{"formula": "NaVCl₆", "sg": "R-3", "xc": "PET-OMAD-S (machine-learned potential)", "B_0 [GPa]": 7}
{"formula": "AuBS₂", "sg": "P2₁", "xc": "PET-OMAD-S (machine-learned potential)", "B_0 [GPa]": 63}
{"formula": "In2Ga3P2Bi3", "sg": "R3m", "xc": "DFT-PBEsol", "B_0 [GPa]": 48}
{"formula": "Zr₄AgGa", "sg": "I422", "xc": "DFT-PBEsol", "B_0 [GPa]": 116}